First-principles data

r2SCAN+rVV10 gives rhombohedral potassium cerium thulium sulfide K₃CeTm₃S₈ (space group R3̄m, rhombohedral) a hole effective mass in the ab plane of 0.92 m₀ and an effective mass of holes in the c direction of 16 m₀.
r2SCAN+rVV10 gives triclinic C₂₂H₃₆N₄O₈ (space group P1̄, triclinic) a hole effective mass at 6° from the c axis of 26 m₀.
DFT (r2SCAN) gives tetragonal palladium aluminum chromium sulfide PdAlCr₄S₈ (space group I4̄m2, tetragonal) a hole effective mass in the ab plane of 1.9 m₀ and an effective mass of holes in the c direction of 3.6 m₀.
DFT (r2SCAN) gives tetragonal Rb₂ZnCl₂F₂ (space group I4/mmm, tetragonal) a hole effective mass in the ab plane of 2.9 m₀ and an effective mass of holes in the c direction of 39 m₀.
DFT (r2SCAN) gives FrIrF6 (space group C2/m) a hole effective mass at 14° from the c axis of 13 m₀ and a mh* along b of 17 m₀.
DFT (r2SCAN) predicts that AuScO2 (space group R-3m) has a hole effective mass in the ab plane of 0.36 m₀ and an effective mass of holes in the c direction of 1.7 m₀.
DFT (r2SCAN) gives Rh2Sn3S3 (space group R-3) a hole effective mass in the ab plane of 0.26 m₀ and an effective mass of holes in the c direction of 0.24 m₀.
r2SCAN+rVV10 gives Tl3Pb2TaS6 (space group C2/m) a m*h (10° off [101]) of 0.24 m₀, a mh* along b of 0.37 m₀ and a m*h (13° off [101̄]) of 0.51 m₀.
r2SCAN+rVV10 gives triclinic C₁₅H₁₄N₂O₂S (space group P1̄, triclinic) a m*h (30° off [101̄]) of 6.5 m₀, a m*h (20° off [101]) of 17 m₀ and a hole mass mh at 14° off the b-axis of 22 m₀.
r2SCAN+rVV10 predicts that Sr2MgSbAs (space group Cmc21) has an effective mass of holes in the a direction of 0.28 m₀, an effective mass of holes in the c direction of 1.8 m₀ and a mh* along b of 1.8 m₀.
DFT (r2SCAN) gives Li2O2 (space group R3m) a hole effective mass in the ab plane of 2.0 m₀ and an effective mass of holes in the c direction of 4.8 m₀.
DFT (r2SCAN) gives Rb3KAg2H6 (space group P-3m1) a hole effective mass in the ab plane of 5.9 m₀ and an effective mass of holes in the c direction of 3.6 m₀.
DFT (r2SCAN) predicts that monoclinic calcium indium niobium oxide Ca₂InNbO₆ (space group P2₁/c, monoclinic) has a m*h (5° off [101̄]) of 4.2 m₀, a mh* along b of 4.3 m₀ and a hole effective mass mh* at 25° from the (100) normal of 5.3 m₀.
DFT (r2SCAN) gives hexagonal sodium manganese sulfide Na₆MnS₄ (space group P6₃mc, hexagonal) a hole effective mass in the ab plane of 8.0 m₀ and an effective mass of holes in the c direction of 9.1 m₀.
r2SCAN+U gives GaVO3 (space group Pnma) an effective mass of holes in the c direction of 2.9 m₀, an effective mass of holes in the a direction of 3.6 m₀ and a mh* along b of 16 m₀.
DFT (r2SCAN) predicts that Y4O(NO3)(OH)9 (space group P21) has a mh* along b of 8.0 m₀, an effective hole mass mh along the reciprocal axis a* of 8.2 m₀ and an effective mass of holes in the c direction of 47 m₀.